Computed values

According to r2SCAN with HSE06 band edges, the point defect Si_N in Ca(SCN)2 [C2/c] (in equilibrium with the host's decomposition products) has a defect formation energy at the valence band maximum (q = +3) of 4.67 eV, a defect formation energy at the valence band maximum (q = +2) of 5.36 eV, a defect formation energy at the valence band maximum (q = +1) of 6.11 eV, a defect formation energy at the valence band maximum (q = 0) of 7.52 eV and a defect formation energy at the valence band maximum (q = -1) of 10.42 eV.
At the r2SCAN level, a (10-11)-oriented surface of Sc8CO3N3 [R-3m] (terminated by a half layer of O2N, with 4 Sc beneath) shows an isotropic part of the surface stress tensor (positive for tension) of -1.3 N/m.